Crystal  System  Method  Remark  Result
CoCp2 adsorbed on bare Co(0001)  coverage 1.19 per nm², intact  vdW-DF2  partly dissociated, with a bond stretched by over 18%; at best metastable, as a reacted form is lower in r2SCAN+rVV10  shortest bond from adsorbate Co to surface Co 2.31 Å
Co(cyclo[CCHCHCHCH])Cp adsorbed on Al/Co-terminated CoAl(110)  -  rev-vdW-DF2  -  shortest bond from adsorbate Co to surface Co 2.41 Å; shortest bond from adsorbate Co to surface Al 2.62 Å; shortest bond from adsorbate C to surface Co 1.95 Å; shortest bond from adsorbate C to surface Al 2.38 Å; longest Co-C bond length within the adsorbate 2.12 Å; longest C-C bond length within the adsorbate 1.50 Å